First-principles data

formula; space group; observed; functional; result
3R-NbS2; No. 160; density 4.4 g/cm³ (rhombohedral, 298 K); r2SCAN+D4; "theoretical density 4.36 g/cm³; E_compound − E_competing phases -2 meV/atom"
Ti4AgIn; No. 65; -; r2SCAN; "theoretical density 6.45 g/cm³; E_compound − E_competing phases 8 meV/atom; cohesion energy 4.14 eV per atom; density of states at the Fermi level 0.58 per eV per atom"
LaGaTe2; No. 11; -; r2SCAN; "theoretical density 6.43 g/cm³; E_compound − E_competing phases 39 meV/atom; cohesion energy 4.08 eV per atom"
BaMg4Ge3; No. 123; -; r2SCAN; "theoretical density 4.02 g/cm³; E_compound − E_competing phases -6 meV/atom; cohesion energy 3.05 eV per atom; density of states at the Fermi level 0.07 per eV per atom"
Zn4Cr3P8O28Te; No. 1; -; r2SCAN+U; "theoretical density 3.91 g/cm³; E_compound − E_competing phases 104 meV/atom"
AgTaO3; No. 167; AgTaO3 (perovskite type): density 9.244 g/cm³ (X-ray cell volume); r2SCAN; "theoretical density 9.23 g/cm³; E_compound − E_competing phases -1 meV/atom; cohesion energy 6.07 eV per atom"
La4Sb3Te; No. 139; -; r2SCAN+rVV10; "theoretical density 6.31 g/cm³; E_compound − E_competing phases 0 meV/atom; cohesion energy 5.12 eV per atom; density of states at the Fermi level 0.29 per eV per atom"
YNiBN; No. 129; -; r2SCAN+rVV10; "theoretical density 6.35 g/cm³; E_compound − E_competing phases -18 meV/atom; cohesion energy 6.34 eV per atom; density of states at the Fermi level 0.33 per eV per atom"